Relaxed structures from a DFT study of an O vacancy near the interface of SiO2 on the polar faces of 4H-SiC (model 3)

They can include metastable forms and reference structures, such as a clean host or a free molecule. Learned potentials proposed many of the starting structures, and made any amorphous part.

A reaction's end (C91H10O61Si119), relaxed in r2SCAN:
281
Lattice="11.0972 0 0 -0.4268 11.089 0 -0.2774 0.1456 26.3739" pbc="T T T"
C 8.002 0.797 0.65
C 4.122 4.522 0.57
C 3.242 7.513 0.572
C 0.004 0.068 0.725
C 5.008 1.54 0.682
C 1.935 2.202 0.725
C 10.108 3.027 0.72
C 7.121 3.765 0.71
C 1.134 5.237 0.726
C 5.48 9.655 0.662
C 9.278 5.99 0.797
C 6.293 6.719 0.754
C 0.311 8.188 0.778
C 8.486 8.969 0.791
C 2.383 10.429 0.815
Si 3.696 2.774 1.201
Si 2.848 5.759 1.236
Si 9.743 1.278 1.255
Si 6.714 2.032 1.31
Si 0.705 3.514 1.319
Si 8.836 4.258 1.324
Si 5.836 4.993 1.303
Si 4.987 7.953 1.285
Si 7.154 10.187 1.335
Si 4.161 10.899 1.26
Si -0.121 6.474 1.36
Si 8.005 7.214 1.353
Si 2.003 8.679 1.363
Si 10.2 9.458 1.382
Si 1.597 0.562 1.594
C 3.704 2.779 3.139
C 9.708 1.29 3.183
C 6.708 2.03 3.194
C 0.73 3.514 3.213
C 8.841 4.252 3.214
C 5.841 4.994 3.189
C 2.868 5.746 3.155
C -0.113 6.475 3.242
C 7.996 7.226 3.231
C 4.989 7.955 3.184
C 2.019 8.684 3.248
C 7.149 10.171 3.215
C 4.148 10.902 3.178
C 10.155 9.44 3.262
C 1.593 0.56 3.386
Si 6.283 0.306 3.831
Si 8.422 2.522 3.827
Si 5.417 3.268 3.806
Si 2.442 4.017 3.808
Si 7.559 5.486 3.834
Si 4.565 6.23 3.819
Si 6.704 8.445 3.836
Si 3.723 9.184 3.845
Si 3.324 1.065 3.862
Si 0.292 1.809 3.888
Si 10.55 4.751 3.852
Si 1.595 6.959 3.856
Si 9.708 7.711 3.868
Si 0.746 9.903 3.927
Si 8.86 10.666 3.855
C 6.286 0.307 5.726
C 8.422 2.526 5.725
C 5.426 3.27 5.707
C 2.448 4.016 5.716
C 10.559 4.755 5.745
C 7.563 5.489 5.728
C 4.571 6.232 5.717
C 6.706 8.443 5.731
C 3.724 9.189 5.742
C 8.853 10.662 5.749
C 3.314 1.062 5.753
C 0.305 1.803 5.77
C 1.598 6.966 5.75
C 9.705 7.711 5.759
C 0.745 9.918 5.802
Si 6.709 2.036 6.338
Si 8.85 4.258 6.349
Si 5.85 4.998 6.34
Si 1.596 0.57 6.391
Si 9.699 1.299 6.372
Si 3.726 2.789 6.356
Si 0.745 3.529 6.373
Si 2.873 5.736 6.364
Si -0.108 6.481 6.378
Si 7.993 7.216 6.358
Si 4.999 7.952 6.36
Si 2.026 8.686 6.397
Si 10.129 9.431 6.4
Si 7.142 10.163 6.359
Si 4.156 10.91 6.369
C 9.705 1.297 8.248
C 6.709 2.036 8.222
C 3.721 2.789 8.24
C 8.86 4.264 8.23
C 5.85 5.002 8.227
C 8.001 7.219 8.243
C 4.998 7.95 8.249
C 7.145 10.158 8.247
C 1.594 0.571 8.286
C 0.75 3.53 8.264
C 2.871 5.74 8.256
C -0.102 6.492 8.269
C 2.023 8.693 8.287
C 10.134 9.437 8.292
C 4.15 10.909 8.253
Si 7.144 3.771 8.829
Si 10.979 0.075 8.922
Si 7.997 0.8 8.853
Si 4.992 1.554 8.863
Si 2.029 2.3 8.911
Si 10.135 3.021 8.867
Si 4.141 4.506 8.881
Si 1.169 5.256 8.904
Si 9.288 5.996 8.873
Si 6.296 6.729 8.861
Si 3.295 7.456 8.913
Si 0.319 8.213 8.937
Si 8.432 8.933 8.911
Si 5.433 9.675 8.874
Si 2.446 10.42 8.909
C 7.992 0.79 10.725
C 4.984 1.555 10.748
C 10.138 3.013 10.747
C 7.15 3.776 10.694
C 6.306 6.734 10.74
C 10.974 0.084 10.834
C 2.034 2.308 10.821
C 4.134 4.509 10.777
C 1.164 5.262 10.804
C 9.308 6.002 10.759
C 3.288 7.453 10.823
C 8.445 8.925 10.824
C 5.432 9.671 10.759
C 2.445 10.427 10.806
C 0.328 8.228 10.858
Si 6.712 2.043 11.278
Si 8.87 4.267 11.307
Si 5.862 5.006 11.306
Si 1.597 0.58 11.438
Si 9.657 1.313 11.418
Si 0.729 3.537 11.406
Si 8.014 7.179 11.428
Si 5.012 7.941 11.383
Si 7.145 10.159 11.377
Si 4.162 10.912 11.387
Si 3.75 2.798 11.464
Si 2.858 5.724 11.468
Si -0.096 6.498 11.46
Si 2.041 8.718 11.488
Si 10.141 9.456 11.506
C 6.708 2.026 13.088
C 8.899 4.28 13.131
C 5.844 5.015 13.125
C 7.135 10.136 13.249
C 1.6 0.615 13.325
C 9.605 1.324 13.342
C 0.701 3.546 13.286
C 5.02 7.911 13.257
C 4.187 10.91 13.272
C 3.784 2.804 13.449
C 2.851 5.706 13.426
C -0.071 6.513 13.383
C 8.02 7.135 13.353
C 2.076 8.749 13.426
C 10.151 9.482 13.466
Si 6.322 0.36 13.766
Si 0.229 1.824 13.835
Si 6.735 8.379 13.83
Si 3.357 1.046 13.924
Si 8.276 2.679 13.856
Si 5.639 3.327 13.89
Si 10.506 4.786 13.89
Si 7.527 5.293 13.879
Si 4.616 6.173 13.853
Si 2.383 3.944 14.032
Si 1.64 7.026 14.039
Si 9.706 7.709 14.011
Si 3.851 9.19 13.964
Si 8.778 10.682 13.98
Si 0.8 10.017 14.065
C 7.156 3.755 15.107
O 6.463 0.582 15.382
O 0.068 1.916 15.446
O 3.432 0.84 15.549
O 10.207 4.852 15.525
O 4.796 5.998 15.469
H 9.688 7.68 15.494
O 6.709 8.279 15.455
O 4.229 9.175 15.601
O 8.474 10.681 15.614
O 2.052 3.672 15.668
O 1.756 7.241 15.678
O 1.009 10.258 15.715
H 7.166 3.748 16.192
Si 7.137 11.128 16.436
Si 1.011 2.683 16.505
Si 5.565 8.78 16.484
Si 2.388 0.183 16.599
Si 10.519 4.901 17.111
Si 4.685 6.102 17.066
Si 1.827 6.841 17.249
O 1.688 1.474 17.308
O 6.323 9.982 17.268
O 7.985 1.234 17.419
O 0.032 3.461 17.522
O 0.568 5.926 17.505
O 3.159 5.991 17.541
O 5.244 7.567 17.503
O 5.482 4.88 17.729
O 2.639 10.596 17.898
O 9.328 5.425 18.075
O 1.735 7.956 18.425
Si 7.633 1.7 18.905
O 7.036 3.202 18.93
Si 5.691 4.077 19.109
O 4.454 3.089 19.435
O 10.417 7.614 19.432
Si 9.619 6.192 19.499
Si 2.223 10.76 19.474
O 6.568 0.665 19.568
Si 0.762 8.321 19.69
H 4.823 8.66 19.685
O 0.804 9.96 19.715
O 8.995 1.687 19.777
O 2.661 1.213 20.017
O 8.156 6.517 20.071
H 3.253 10.073 20.241
O 5.859 5.171 20.289
O 10.45 5.159 20.451
Si 3.776 2.225 20.636
Si 6.891 6.182 21.005
Si 5.067 8.654 21.122
Si 6.24 0.551 21.16
O 1.271 7.826 21.158
O 4.883 1.363 21.444
Si 8.989 1.709 21.39
O 6.212 7.56 21.45
O 5.633 10.104 21.614
O 3.193 3.259 21.707
O 7.49 1.295 21.899
O 9.432 3.169 21.901
Si 10.474 4.405 21.884
O 3.74 8.232 21.945
O 10.011 0.612 21.982
O 2.641 5.825 22.074
O 7.412 5.455 22.344
Si 2.386 7.415 22.26
O 0.829 3.92 22.355
Si 2.379 4.316 22.587
O 9.982 5.447 23.018
O 8.694 9.598 23.256
Si 9.424 11.035 23.436
Si 8.477 5.697 23.513
O 1.957 7.721 23.832
O 8.492 7.175 24.115
O -0.198 11.041 24.1
O 2.829 4.225 24.156
O 8.943 0.84 24.428
Si 7.988 8.658 24.369
O 6.383 8.598 24.517
O 5.445 4.425 24.602
O 5.921 11.085 24.637
O 6.956 2.405 24.673
O 8.104 4.702 24.709
O 4.021 6.5 24.723
O 3.902 9.181 24.67
Si 3.102 7.808 25.03
Si 3.984 4.917 25.081
Si 7.519 0.996 25.172
Si 6.819 3.886 25.245
Si 5.343 9.677 25.183
Si 0.781 0.411 25.539
O 1.33 1.985 25.678
O 8.543 9.29 25.75
O 1.703 10.563 25.765
H 4.752 1.666 25.957
H 9.858 3.21 25.997
H 0.794 5.378 26.001
H 6.042 6.864 26.033
H 9.034 6.158 26.084
H 0.037 8.343 26.054

A reaction's end (C91H10O61Si119), relaxed in r2SCAN:
281
Lattice="11.0972 0 0 -0.4268 11.089 0 -0.2774 0.1456 26.3739" pbc="T T T"
C 8.03 0.798 0.649
C 7.12 3.771 0.647
C 4.104 4.498 0.597
C 3.274 7.484 0.565
C 0.038 0.055 0.736
C 5.022 1.529 0.691
C 1.955 2.186 0.747
C 10.126 3.016 0.714
C 1.148 5.224 0.734
C 6.307 6.715 0.744
C 5.503 9.655 0.655
C 9.291 5.97 0.767
C 0.331 8.175 0.779
C 8.51 8.987 0.805
C 2.414 10.412 0.833
Si 3.71 2.755 1.231
Si 9.77 1.267 1.26
Si 6.732 2.033 1.292
Si 0.721 3.501 1.327
Si 8.839 4.245 1.297
Si 5.838 4.987 1.286
Si 2.858 5.744 1.256
Si 8.025 7.207 1.327
Si 5.009 7.947 1.28
Si 7.172 10.191 1.347
Si 4.186 10.889 1.274
Si -0.111 6.458 1.353
Si 2.029 8.657 1.357
Si 10.228 9.449 1.395
Si 1.622 0.545 1.612
C 9.729 1.276 3.188
C 6.727 2.024 3.185
C 3.721 2.761 3.16
C 0.746 3.499 3.221
C 8.851 4.237 3.197
C 5.856 4.981 3.18
C 2.882 5.732 3.17
C -0.1 6.459 3.239
C 8.016 7.217 3.216
C 5.009 7.943 3.183
C 2.04 8.665 3.249
C 7.166 10.165 3.224
C 4.169 10.888 3.19
C 10.178 9.426 3.274
C 1.614 0.543 3.403
Si 6.302 0.299 3.837
Si 8.439 2.51 3.825
Si 5.437 3.256 3.81
Si 2.458 4.002 3.821
Si 10.563 4.736 3.849
Si 7.575 5.475 3.824
Si 4.583 6.217 3.82
Si 6.723 8.433 3.835
Si 3.344 1.047 3.879
Si 0.311 1.792 3.899
Si 1.609 6.944 3.862
Si 9.725 7.696 3.87
Si 3.743 9.168 3.851
Si 0.769 9.884 3.937
Si 8.88 10.652 3.862
C 6.305 0.292 5.734
C 8.441 2.51 5.728
C 5.446 3.254 5.713
C 2.465 3.998 5.728
C 10.575 4.737 5.747
C 7.581 5.473 5.725
C 4.59 6.215 5.721
C 6.725 8.426 5.733
C 3.333 1.042 5.768
C 0.324 1.785 5.781
C 1.614 6.948 5.758
C 9.723 7.693 5.764
C 3.743 9.17 5.75
C 0.765 9.898 5.813
C 8.873 10.645 5.758
Si 6.729 2.019 6.346
Si 5.87 4.981 6.344
Si 1.615 0.55 6.404
Si 9.717 1.282 6.381
Si 3.746 2.771 6.366
Si 0.762 3.511 6.383
Si 8.867 4.24 6.353
Si 2.892 5.718 6.372
Si -0.092 6.462 6.386
Si 8.012 7.198 6.363
Si 5.019 7.933 6.367
Si 2.045 8.666 6.408
Si 10.148 9.412 6.409
Si 7.161 10.146 6.367
Si 4.176 10.891 6.38
C 6.729 2.014 8.231
C 8.879 4.243 8.237
C 5.87 4.98 8.234
C 1.613 0.549 8.3
C 9.725 1.275 8.26
C 3.741 2.767 8.252
C 0.769 3.508 8.275
C 2.89 5.719 8.267
C -0.083 6.47 8.28
C 8.021 7.198 8.251
C 5.017 7.928 8.259
C 2.042 8.669 8.3
C 10.153 9.415 8.304
C 7.165 10.135 8.257
C 4.17 10.886 8.265
Si 7.164 3.748 8.836
Si 10.998 0.052 8.938
Si 8.017 0.777 8.865
Si 5.012 1.531 8.874
Si 2.049 2.276 8.925
Si 10.155 2.998 8.879
Si 4.16 4.483 8.891
Si 1.188 5.233 8.917
Si 9.307 5.974 8.883
Si 6.316 6.707 8.87
Si 3.314 7.433 8.926
Si 8.452 8.911 8.924
Si 5.453 9.652 8.886
Si 2.465 10.396 8.922
Si 0.337 8.191 8.95
C 8.014 0.764 10.74
C 7.171 3.749 10.701
C 6.327 6.709 10.75
C 5.004 1.528 10.76
C 2.055 2.279 10.838
C 10.159 2.987 10.761
C 4.154 4.481 10.788
C 1.184 5.234 10.82
C 9.326 5.978 10.771
C 3.308 7.426 10.839
C 8.467 8.9 10.843
C 5.453 9.645 10.773
C 2.464 10.398 10.819
C 0.345 8.204 10.876
C -0.529 11.148 10.855
Si 6.733 2.016 11.289
Si 8.89 4.241 11.317
Si 5.884 4.979 11.312
Si 9.678 1.288 11.438
Si 0.75 3.507 11.425
Si 8.033 7.154 11.444
Si 5.034 7.914 11.396
Si 7.166 10.134 11.395
Si 4.18 10.885 11.397
Si 1.62 0.549 11.46
Si 3.771 2.771 11.479
Si 2.881 5.694 11.484
Si -0.078 6.472 11.473
Si 2.058 8.689 11.505
Si 10.161 9.433 11.535
C 6.729 1.995 13.1
C 8.919 4.253 13.141
C 5.869 4.983 13.129
C 0.723 3.509 13.309
C 5.043 7.881 13.27
C 7.155 10.11 13.272
C 4.2 10.878 13.28
C 1.626 0.579 13.351
C 9.628 1.299 13.367
C -0.052 6.482 13.394
C 8.039 7.109 13.374
C 2.094 8.713 13.446
C 3.807 2.773 13.466
C 2.877 5.67 13.45
C 10.171 9.46 13.514
Si 6.332 0.33 13.773
Si 0.257 1.784 13.865
Si 8.297 2.653 13.869
Si 5.661 3.298 13.9
Si 10.528 4.753 13.897
Si 7.548 5.264 13.89
Si 4.646 6.139 13.865
Si 6.754 8.353 13.853
Si 3.381 1.016 13.951
Si 9.727 7.678 14.034
Si 3.868 9.157 13.969
Si 8.787 10.665 14.022
Si 2.403 3.903 14.062
Si 1.66 6.987 14.052
Si 0.835 9.987 14.114
C 7.176 3.728 15.117
O 6.427 0.55 15.389
O 0.123 1.826 15.481
O 10.239 4.812 15.529
O 4.876 5.955 15.475
H 9.708 7.63 15.517
O 6.721 8.267 15.482
O 3.47 0.827 15.577
O 4.234 9.143 15.604
O 2.068 3.609 15.698
O 1.763 7.174 15.695
O 8.45 10.709 15.657
O 1.092 10.217 15.766
H 7.181 3.725 16.202
Si 1.043 2.608 16.549
Si 5.56 8.755 16.5
Si 7.092 11.13 16.464
Si 2.486 0.132 16.664
Si 10.525 4.861 17.118
Si 4.729 6.051 17.069
Si 1.874 6.725 17.247
O 6.296 9.967 17.297
O 1.755 1.415 17.375
O 7.844 1.264 17.451
O 0.008 3.397 17.523
O 0.615 5.826 17.544
O 3.199 5.854 17.49
O 5.211 7.543 17.513
O 5.543 4.866 17.78
O 2.85 10.503 17.889
O 9.314 5.512 17.986
O 1.853 7.815 18.447
Si 7.572 1.717 18.957
O 7.058 3.245 19.077
Si 5.725 4.16 19.222
Si 9.553 6.343 19.392
O 10.486 7.697 19.357
Si 2.798 10.421 19.531
O 4.461 3.229 19.635
O 6.466 0.76 19.673
O 8.976 1.569 19.75
Si 0.904 8.191 19.727
H 0.481 2.416 19.75
O 8.085 6.822 19.87
O 1.322 9.765 19.918
O 3.263 0.862 20.148
O 5.936 5.332 20.313
H 0.784 2.134 20.367
O 10.281 5.246 20.352
O 5.74 8.002 20.397
Si 6.691 6.718 20.693
Si 3.892 2.226 20.791
Si 4.561 9.085 20.814
O 1.207 7.509 21.181
Si 6.251 0.676 21.294
Si 9.073 1.652 21.356
O 5.361 10.259 21.643
O 5.126 1.748 21.732
O 2.881 3.055 21.742
O 9.42 3.155 21.78
Si 10.289 4.511 21.789
O 3.629 8.247 21.849
O 10.162 0.643 21.981
O 7.642 1.15 21.967
O 2.829 5.716 22.066
O 7.094 6.584 22.267
Si 2.408 7.276 22.251
O 0.662 4.237 22.379
Si 2.264 4.287 22.591
O 9.521 5.493 22.792
O 8.765 9.636 23.239
Si 8.15 6.06 23.371
Si 9.522 11.057 23.428
O 2.033 7.585 23.834
O -0.109 11.027 24.103
O 2.633 4.223 24.187
O 8.659 7.285 24.281
O 9.042 0.82 24.449
O 7.517 5.037 24.421
Si 8.075 8.756 24.41
O 6.469 8.659 24.509
O 7.227 2.478 24.631
O 5.175 3.981 24.625
O 3.981 9.091 24.648
O 4.095 6.374 24.741
O 5.948 11.143 24.65
Si 3.188 7.712 25.023
Si 3.87 4.794 25.096
Si 7.604 1.016 25.165
Si 6.695 3.88 25.165
Si 5.385 9.698 25.17
Si 0.83 0.395 25.556
O 1.368 1.969 25.698
O 8.569 9.434 25.783
O 1.754 10.551 25.779
H 4.745 1.658 25.966
H 9.888 3.18 25.989
H 0.818 5.361 26.009
H 6.054 6.856 26.023
H 9.048 6.136 26.05
H 0.051 8.333 26.055

A reaction's end (C91H10O61Si119), relaxed in r2SCAN:
281
Lattice="11.0972 0 0 -0.4268 11.089 0 -0.2774 0.1456 26.3739" pbc="T T T"
C 8.003 0.797 0.649
C 4.122 4.522 0.57
C 3.243 7.513 0.572
C 0.005 0.068 0.724
C 5.008 1.54 0.682
C 1.936 2.202 0.725
C 10.109 3.027 0.72
C 7.121 3.765 0.71
C 1.134 5.237 0.726
C 5.481 9.655 0.662
C 9.278 5.99 0.797
C 6.294 6.719 0.754
C 0.312 8.188 0.778
C 8.487 8.97 0.79
C 2.383 10.429 0.815
Si 3.697 2.774 1.201
Si 2.849 5.759 1.236
Si 9.743 1.278 1.255
Si 6.714 2.032 1.31
Si 0.706 3.514 1.319
Si 8.836 4.258 1.323
Si 5.836 4.993 1.303
Si 4.987 7.953 1.285
Si 7.155 10.187 1.335
Si 4.161 10.899 1.26
Si -0.121 6.474 1.36
Si 8.006 7.214 1.353
Si 2.003 8.679 1.363
Si 10.201 9.458 1.382
Si 1.598 0.562 1.594
C 3.705 2.779 3.139
C 9.708 1.29 3.183
C 6.708 2.03 3.193
C 0.73 3.515 3.213
C 8.841 4.252 3.214
C 5.841 4.994 3.189
C 2.869 5.746 3.155
C -0.113 6.475 3.242
C 7.996 7.226 3.231
C 4.989 7.955 3.183
C 2.019 8.684 3.247
C 7.149 10.171 3.214
C 4.148 10.902 3.178
C 10.155 9.44 3.262
C 1.593 0.56 3.386
Si 6.283 0.307 3.831
Si 8.422 2.522 3.826
Si 5.418 3.268 3.806
Si 2.442 4.017 3.808
Si 7.559 5.487 3.834
Si 4.565 6.23 3.819
Si 6.704 8.445 3.836
Si 3.724 9.184 3.845
Si 3.325 1.065 3.862
Si 0.292 1.809 3.888
Si 10.551 4.751 3.852
Si 1.596 6.959 3.856
Si 9.709 7.711 3.868
Si 0.747 9.903 3.927
Si 8.86 10.666 3.855
C 6.286 0.307 5.726
C 8.422 2.526 5.725
C 5.427 3.27 5.707
C 2.449 4.016 5.716
C 10.559 4.755 5.745
C 7.563 5.489 5.728
C 4.572 6.232 5.717
C 6.706 8.443 5.73
C 3.725 9.189 5.742
C 8.853 10.662 5.749
C 3.314 1.062 5.753
C 0.306 1.803 5.77
C 1.598 6.967 5.75
C 9.706 7.711 5.759
C 0.745 9.918 5.801
Si 6.709 2.036 6.338
Si 8.85 4.258 6.349
Si 5.851 4.998 6.34
Si 1.597 0.57 6.39
Si 9.699 1.299 6.372
Si 3.727 2.789 6.356
Si 0.745 3.529 6.373
Si 2.874 5.736 6.364
Si -0.108 6.481 6.378
Si 7.993 7.216 6.358
Si 4.999 7.952 6.36
Si 2.027 8.686 6.396
Si 10.129 9.431 6.4
Si 7.142 10.164 6.359
Si 4.157 10.91 6.369
C 9.706 1.297 8.248
C 6.709 2.036 8.222
C 3.722 2.789 8.24
C 8.86 4.264 8.23
C 5.85 5.002 8.227
C 8.002 7.219 8.242
C 4.998 7.95 8.249
C 7.146 10.157 8.247
C 1.594 0.571 8.286
C 0.751 3.53 8.264
C 2.871 5.74 8.256
C -0.101 6.492 8.269
C 2.024 8.693 8.287
C 10.134 9.437 8.292
C 4.151 10.909 8.252
Si 7.144 3.771 8.829
Si 10.979 0.075 8.921
Si 7.997 0.8 8.853
Si 4.992 1.554 8.863
Si 2.03 2.3 8.911
Si 10.136 3.02 8.867
Si 4.141 4.506 8.881
Si 1.169 5.256 8.904
Si 9.289 5.996 8.873
Si 6.296 6.729 8.86
Si 3.295 7.456 8.912
Si 0.319 8.213 8.936
Si 8.432 8.933 8.91
Si 5.433 9.675 8.874
Si 2.447 10.42 8.909
C 7.992 0.79 10.725
C 4.984 1.555 10.748
C 10.138 3.013 10.746
C 7.151 3.776 10.694
C 6.306 6.734 10.739
C 10.975 0.084 10.834
C 2.034 2.308 10.821
C 4.134 4.509 10.777
C 1.165 5.262 10.803
C 9.308 6.002 10.759
C 3.288 7.453 10.823
C 8.446 8.925 10.824
C 5.432 9.671 10.759
C 2.446 10.427 10.806
C 0.328 8.228 10.858
Si 6.712 2.043 11.278
Si 8.871 4.267 11.307
Si 5.863 5.006 11.306
Si 1.597 0.58 11.438
Si 9.657 1.313 11.418
Si 0.729 3.537 11.406
Si 8.014 7.179 11.427
Si 5.013 7.941 11.383
Si 7.145 10.159 11.376
Si 4.163 10.912 11.387
Si 3.751 2.798 11.463
Si 2.859 5.724 11.468
Si -0.096 6.498 11.46
Si 2.041 8.717 11.488
Si 10.142 9.456 11.506
C 6.708 2.026 13.088
C 8.899 4.28 13.131
C 5.845 5.015 13.125
C 7.135 10.136 13.249
C 1.6 0.615 13.325
C 9.606 1.324 13.342
C 0.702 3.546 13.286
C 5.02 7.911 13.257
C 4.187 10.91 13.272
C 3.785 2.804 13.449
C 2.852 5.706 13.426
C -0.071 6.513 13.383
C 8.021 7.135 13.353
C 2.076 8.749 13.426
C 10.152 9.482 13.466
Si 6.322 0.36 13.766
Si 0.23 1.824 13.835
Si 6.736 8.379 13.83
Si 3.357 1.046 13.924
Si 8.276 2.679 13.856
Si 5.64 3.327 13.89
Si 10.506 4.786 13.89
Si 7.528 5.293 13.879
Si 4.616 6.173 13.853
Si 2.383 3.944 14.032
Si 1.64 7.026 14.039
Si 9.706 7.709 14.011
Si 3.851 9.19 13.964
Si 8.778 10.682 13.98
Si 0.801 10.016 14.065
C 7.157 3.755 15.107
O 6.462 0.582 15.382
O 0.068 1.916 15.446
O 3.432 0.84 15.549
O 10.208 4.851 15.525
O 4.796 5.998 15.469
H 9.688 7.679 15.494
O 6.709 8.279 15.455
O 4.229 9.175 15.601
O 8.473 10.682 15.614
O 2.053 3.672 15.667
O 1.756 7.241 15.678
O 1.01 10.258 15.715
H 7.167 3.748 16.192
Si 7.137 11.128 16.436
Si 1.012 2.683 16.504
Si 5.565 8.78 16.484
Si 2.389 0.183 16.599
Si 10.52 4.9 17.111
Si 4.685 6.102 17.066
Si 1.827 6.841 17.249
O 1.688 1.474 17.308
O 6.323 9.982 17.267
O 7.984 1.234 17.419
O 0.033 3.461 17.522
O 0.568 5.926 17.505
O 3.16 5.991 17.54
O 5.244 7.566 17.502
O 5.483 4.88 17.729
O 2.64 10.596 17.898
O 9.329 5.424 18.075
O 1.735 7.956 18.425
Si 7.632 1.7 18.905
O 7.036 3.202 18.932
Si 5.69 4.078 19.109
O 4.454 3.09 19.435
O 10.417 7.614 19.432
Si 9.621 6.19 19.499
Si 2.223 10.76 19.474
O 6.566 0.665 19.568
Si 0.762 8.321 19.69
H 4.821 8.661 19.684
O 0.804 9.96 19.713
O 8.995 1.686 19.777
O 2.661 1.213 20.017
O 8.157 6.514 20.073
H 3.252 10.073 20.241
O 5.858 5.172 20.289
O 10.453 5.157 20.45
Si 3.775 2.226 20.636
Si 6.891 6.182 21.005
Si 5.067 8.655 21.121
Si 6.239 0.552 21.16
O 1.271 7.828 21.158
O 4.883 1.365 21.445
Si 8.988 1.709 21.39
O 6.213 7.561 21.447
O 5.631 10.104 21.614
O 3.191 3.26 21.706
O 7.49 1.295 21.899
O 9.43 3.169 21.899
Si 10.474 4.404 21.883
O 3.74 8.23 21.945
O 10.011 0.613 21.982
O 2.638 5.825 22.074
O 7.408 5.456 22.346
Si 2.385 7.415 22.26
O 0.828 3.919 22.358
Si 2.377 4.316 22.587
O 9.98 5.448 23.015
O 8.694 9.599 23.256
Si 9.424 11.036 23.436
Si 8.476 5.698 23.512
O 1.957 7.721 23.832
O 8.492 7.175 24.115
O -0.197 11.041 24.1
O 2.83 4.224 24.156
O 8.944 0.84 24.428
Si 7.988 8.658 24.369
O 6.383 8.598 24.517
O 5.445 4.426 24.602
O 5.922 11.085 24.637
O 6.956 2.405 24.673
O 8.105 4.701 24.709
O 4.021 6.5 24.722
O 3.902 9.181 24.67
Si 3.103 7.808 25.03
Si 3.984 4.917 25.081
Si 7.52 0.996 25.172
Si 6.82 3.886 25.245
Si 5.343 9.677 25.183
Si 0.781 0.411 25.539
O 1.33 1.985 25.678
O 8.543 9.291 25.749
O 1.703 10.563 25.765
H 4.752 1.666 25.957
H 9.859 3.21 25.997
H 0.794 5.378 26.001
H 6.042 6.864 26.032
H 9.034 6.159 26.084
H 0.038 8.343 26.054
